formula	space group	system	functional	work function Φ [eV]
Li2O4PbRb2	C2/m	(010)-oriented surface, 5.1 Å thin film	r2SCAN	3.57